Calculated properties

GGA-PBEsol run on Mg3Ru2 (space group P4132) finished: density of electronic states g(E) within roughly 0.4 eV on either side of the Fermi level = 0.527 states/eV per atom
PET-MAD-S 1.6 (machine-learned potential) run on InN₆Sc₅ (space group Cmmm) finished: volume per atom = 12 Å³ per atom
r2SCAN+D3(BJ) run on GeSnTe₄, 2D sheet finished: density of electronic states g(E) within roughly 0.4 eV on either side of the Fermi level = 0.527 states/eV per atom
mBJ run on AsInSr (space group P3m1), Na-on-Sr substitution, 25% Na substitution finished: computed maximum gap around the Fermi energy = 0.563 eV, computed E_LUMO − E_HOMO = 0.000 eV
PBE+rVV10L run on CuPSiZr (space group P4/nmm), (100) facet, 7.1 Å thick finished: density of electronic states g(E) within roughly 0.2 eV on either side of the Fermi level = 0.483 states/eV per atom
GGA-PBEsol run on InGaZnO4 (space group R3m), Ge substituting for Ga, 1 in 4 finished: substitution energy E_sub = 1.5 eV
MACE-MPA-0 (machine-learned potential) run on Co₄Rh (space group Immm) finished: lowest ω_opt(Γ) (< 0 if imaginary) = 103.2 1/cm
r²SCAN run on B₆Th (space group Pm3̄m), La-on-Th substitution, site fraction 1/4 (remark: doubtful: the k-mesh, or the interpolation on it, may be too coarse) finished: density of electronic states g(E) within roughly 0.4 eV on either side of the Fermi level = 0.219 states/eV per atom
GGA-PBEsol run on Cd2Zn3S3Te2 (space group R3m), Cl substituting for Te (site 2 of 2), 1 in 8 (remark: doubtful) finished: substitution energy E_sub = 0.3 eV
GGA-PBE run on Al₂AsP (space group P3m1) finished: E_f = -0.5 eV/atom
GGA-PBE run on C₂CrTi (space group R3̄m) (remark: doubtful) finished: Θ_D (elastic) = 932.8 K
GGA-PBE run on CuSi2P3 (space group P3m1), (11-20) surface, 5.6 Å film finished: vacuum work function = 5.1 eV
GGA-PBE run on PbS₂Sn, 2D sheet finished: mean NN distance = 2.749 Å, out-of-plane distance between the outermost atoms = 2.504 Å, a = 7.029 Å, b = 7.042 Å, average distance d_avg from S to the 4 nearest atoms = 2.770 Å
GGA-PBE run on Ge7Si (space group P3m1), neutral Ge vacancy (site 1 of 7), 32-atom cell finished: mean outward relaxation of the nearest neighbours around the defect = -0.218 Å, maximum atomic displacement in the host lattice = 0.283 Å
r²SCAN run on As₄Cd₂GeSi (space group I4̄) finished: modulus of rigidity (Hill average) = 32.76 GPa, E_Hill = 84.07 GPa, maximum zone-centre phonon frequency ω_max of the modelled cell = 375.5 1/cm, E_mix (ref. CdSiAs₂ and CdGeAs₂, both I4̄2d) = -0.071 meV per atom, VRH Poisson's ratio = 0.283, polycrystalline P-wave velocity = 4.531 km s⁻¹
LDA run on Au3Cu3Sn2 (space group Amm2), neutral Au-on-Cu antisite (11-fold site), 32-atom cell finished: density of electronic states g(E) within roughly 0.4 eV on either side of the Fermi level = 0.292 states/eV per atom
MACE-MPA-0+D3(BJ) (machine-learned potential) run on Hf2ZrTi2S10 (space group C2), sheet, 1 layer finished: E_f = -1.5 eV/atom
PW91 run on SbVTe4 (space group Pmn21), (100) surface, 7.2 Å film finished: vacuum work function = 4.7 eV
GGA-PBEsol run on Al₂NiRu (space group P4/mmm), (110) facet, 10.5 Å thick finished: vacuum work function = 4.9 eV
LDA run on GeSb₂Te₄ (space group R3̄m) finished: density of electronic states g(E) within roughly 0.4 eV on either side of the Fermi level = 0.443 states/eV per atom
GGA-PBE run on simple cubic Ge, (001) facet, 10.8 Å thick finished: density of electronic states g(E) within roughly 0.2 eV on either side of the Fermi level = 0.495 states/eV per atom
SCAN run on CaH₄Sr, (010)-cut slab, around 14 Å in thickness, indices relative to the ordered structure's axes, outermost H exchanged for Br finished: E_vac − E_CBM = 2.5 eV
GGA-PBEsol run on Cl₄Li₂Zn (space group I4₁/amd) finished: computed maximum gap around the Fermi energy = 4.198 eV, computed E_LUMO − E_HOMO = 4.198 eV
PET-OMAD-S (machine-learned potential) run on zinc blende CHf finished: E_f = -0.2 eV/atom; vs experimental value: CHf (NaCl type, Fm-3m): formation enthalpy = -219 kJ/mol